DFT results

crystal; space group; case; theory; remark; electron effective mass m* [m_e]
C31H19N3; Cc; P = 3 GPa; rVV10; -; 4.15
CdCaPH; P63mc; (0001)-plane biaxial strain: -2%; r2SCAN-L; -; 0.50
ordered GaTe0.25Se0.75; Cm; -; rev-vdW-DF2; -; 0.10
Al2GaS3; C2/m; -; r2SCAN+D3(BJ); -; 0.74
ZnPb4Te2Se3; Cm; -; DFT-r2SCAN; -; 0.27
Sn2SiGeO8; Pmma; -; DFT-PBEsol; -; 0.23
Zn3Mg2Se2O3; P1; -; DFT-PBEsol; -; 0.15
GaCrB2O6; R-3; +2.25% axial strain along [0001] at fixed cross-section; AK13; doubtful; 4.41
TlCs2Cl5; I4mm; +1.5% axial strain along [110] at fixed cross-section; LAK; -; 0.66
ordered NaAl0.5Ga0.5S2; C2; -; TASK; -; 0.85
C2H5N3O3; Cc; P = 3 GPa; rVV10; -; 2.27
C2H8ClN; C2/m; -; r2SCAN+D4; -; 1.02
CdCa3O4; Pmmm; -; EV93; -; 0.39
CH4N2Se; P4/nmm; -; SOGGA11; -; 1.06
CrBaO4; I41/a; P = 10 GPa; DFT-PBEsol; -; 3.31
VNbCu2O6; R3; -4.5% [0001] uniaxial strain; EV93; -; 2.51
Ca5P8; C2/m; -1% biaxial strain in the (001) plane; MVS; doubtful; 0.48
Rh2ScYTe2; P-4m2; -; SCAN+rVV10; -; 0.14
W4Te3Se5; Cm; -; GLLB-SC; doubtful; 0.52
MgCdHgS3; C222; -; DFT-PBEsol; -; 0.14
PbSrSTe; R3m; -; WC; -; 0.20
LaInHgTe3; Cmcm; -; BEEF-vdW; -; 0.33
Ga2BaSe4; Cccm; (010)-plane biaxial strain: +0.75%; DFT-PBEsol; -; 0.36
Ge2SnCl7F; Cm; -; DFT-HSE06; -; 0.70